DFT results

compound	symmetry	case	functional	remark	result
Cu2Ti3O8	C2/m	Nb substituting for Ti (site 1 of 2), 1 in 6	r2SCAN+D3(BJ)-ATM	not the ground state	net spin magnetic moment per cell 3 μB; largest single-site spin moment (m_max) 0.582 μB
tritin tetroxide (Sn3O4)	P21/c, No. 14	Sn-site Ir (Ir_Sn) (6-fold site), 1 out of 12	optB88-vdW	-	net spin magnetic moment per cell 1 μB; largest single-site spin moment (m_max) 0.593 μB
CaGe2O5	Pbam	Cr substituting for Ge (6-fold site), 1 in 8	GGA-PBEsol	-	net spin magnetic moment per cell 2 μB; largest single-site spin moment (m_max) 1.704 μB
Ac2FeN3	Immm, No. 71	N-site P (P_N) (next to 2 Fe), 1 out of 18	GGA-PBEsol	doubtful: the moment doesn't fit the electron count, so bands are partly filled on this k-mesh	net spin magnetic moment per cell 0.600 μB; largest single-site spin moment (m_max) 2.031 μB
barium tungstate (BaWO4)	C2/c, No. 15	W-site Nb (Nb_W), 1 out of 4	DFT-LDA	-	net spin magnetic moment per cell 1 μB; largest single-site spin moment (m_max) 0.218 μB
ScMnAsO	P4/nmm, No. 129	Sc-site Hf (Hf_Sc), 1 out of 8	HSE06 hybrid DFT	doubtful	net spin magnetic moment per cell 30.77 μB
LaTaN2O	Pbcm	neutral La vacancy, 40-atom cell	GGA-PBEsol	doubtful: the moment doesn't fit the electron count, so bands are partly filled on this k-mesh	net spin magnetic moment per cell 2.478 μB; largest single-site spin moment (m_max) 0.247 μB
NaGeSbO5	C2/c, No. 15	Ge-site Ga (Ga_Ge), 1 out of 6	r2SCAN+D3(BJ)	-	net spin magnetic moment per cell 1 μB; largest single-site spin moment (m_max) 0.239 μB
K3ScV2O8	P-3m1	Ba substituting for K (12-fold site), 16.7% Ba	optB86b-vdW+U	-	net spin magnetic moment per cell 1 μB; largest single-site spin moment (m_max) 0.374 μB
galena (lead sulfide)	-	Pb-site Ta (Ta_Pb), 1 out of 16	PBEsol+SOC	doubtful	net spin magnetic moment per cell 0.236 μB; largest single-site spin moment (m_max) 0.104 μB; maximum magnitude of the site-projected orbital moment 0.060 μB
Ba2ZnO3	C2/c	B at the Zn position, 1 in every 4 substituted	r2SCAN+rVV10	-	net spin magnetic moment per cell 0.983 μB; largest single-site spin moment (m_max) 0.072 μB
P2S7	P-1, No. 2	S-site Cl (Cl_S) (site 3 of 7), 1 out of 28	PBEsol+D3(BJ)	-	net spin magnetic moment per cell 1 μB; largest single-site spin moment (m_max) 0.317 μB
KNbO3	Pm	Hf substituting for K, 1 in 6	HSE06 hybrid DFT	doubtful	net spin magnetic moment per cell 0.500 μB; largest single-site spin moment (m_max) 0.062 μB
MgLa2GeO6	R-3, No. 148	La-site Eu (Eu_La), 1 out of 6	r2SCAN meta-GGA	-	net spin magnetic moment per cell 6 μB; largest single-site spin moment (m_max) 6.080 μB
YbRh2	Fd-3m, No. 227	neutral vacant Rh site (Va_Rh), 24-atom simulation cell	r2SCAN meta-GGA	doubtful; 4f moments left out	net spin magnetic moment per cell 0.620 μB
LiMgFeO3	C2, No. 5	neutral vacant Fe site (Va_Fe), 36-atom simulation cell	PBEsol+SOC	-	net spin magnetic moment per cell 1.99 μB; largest single-site spin moment (m_max) 3.729 μB; maximum magnitude of the site-projected orbital moment 0.030 μB